formula; system; method; remark; result
Si(110) covered with hydrogen except at the reacting site; band of the symmetric Si-H stretch of SiH3 bonded to Ge (2 modes per cell) at the reacting site after the step Si2H6(g) → SiH3* + SiH3* (at two bonded surface atoms (bare Ge and bare Ge)), 1.3 nm² per periodic cell; DFT-PBEsol; "not checked against measurements; the product may have lower forms; rough, from few k-points"; per-cell infrared absorption intensity summed over x and y in the surface plane 33 km/mol
α-cristobalite SiO2(101) with 4.9 single silanols per nm²; "band of the symmetric Si-O stretch of O bonded to C and Si (mixed with the skeletal bend at Si bonded to C and three O; the higher in wavenumber of 2 such; one mode per cell) at the reacting site after the step O-H* + SiPh(OMe)3 → O-SiPh(OMe)2* + MeOH, 1.6 nm² cell"; rev-vdW-DF2; "not checked against measurements; the product may have lower forms"; infrared intensity I_⊥ (per cell, field perpendicular to the surface plane) 30 km/mol